{"formula": "B2NP", "sg": "P-4m2", "xc": "vdW-DF3-opt2", "K_0 [GPa]": 230}
{"formula": "cuprous mercuric iodide (Cu2HgI4)", "sg": "P-42m, tetragonal", "xc": "PBEsol", "harmonic mean of the directional hole effective masses [m_e]": 0.368, "G_H [GPa]": 10.15, "Hill Young's modulus E_H [GPa]": 26.55, "stiffness matrix element C11 [GPa]": 32.86, "stiffness matrix element C12 [GPa]": 21.18}